First-principles data

formula  space group  method  theoretical smallest valence-to-conduction band separation at the same k-point [eV]  theoretical E_gap with SO coupling [eV]
Ba3Al2S6  C2/c, No. 15  HSE  4.05  4.02